{"compound": "wolframite-type ScTaO4", "space_group": "P2/c, No. 13", "system": "biaxial ε∥ = +0.75%, (010) plane", "method": "HSE06", "longest Sc bond length in the first coordination shell [Å]": 2.169, "strain perpendicular to the (010) plane [%]": -0.712}
{"compound": "yttrium scandium nitride (YScN2)", "space_group": "Pmmn, No. 59", "system": "biaxial ε∥ = -0.75%, (001) plane", "method": "r²SCAN", "longest Sc bond length in the first coordination shell [Å]": 2.350, "strain perpendicular to the (001) plane [%]": 0.365}
{"compound": "scandium germanide (ScGe2)", "space_group": "Cmcm, No. 63", "method": "r²SCAN", "longest Sc bond length in the first coordination shell [Å]": 3.073}
{"compound": "scandium copper oxide (Sc3CuO6)", "space_group": "P-1, No. 2", "method": "r²SCAN", "longest Sc bond length in the first coordination shell [Å]": 2.311}
{"compound": "Sc3As2S", "space_group": "Immm, No. 71", "system": "biaxial ε∥ = -2%, (100) plane", "method": "r²SCAN", "longest Sc bond length in the first coordination shell [Å]": 2.689, "strain perpendicular to the (100) plane [%]": 1.230}
{"compound": "Sc2GaAlN4", "space_group": "P2/m", "system": "-1% uniaxial strain along [100]", "method": "r²SCAN", "longest Sc bond length in the first coordination shell [Å]": 2.225, "mean transverse normal strain [%]": 0.249}
{"compound": "yttrium scandium indium nitride (YSc2InN4)", "space_group": "Pmm2, No. 25", "system": "biaxial ε∥ = +1%, (010) plane", "method": "r²SCAN", "longest Sc bond length in the first coordination shell [Å]": 2.315, "strain perpendicular to the (010) plane [%]": -0.674}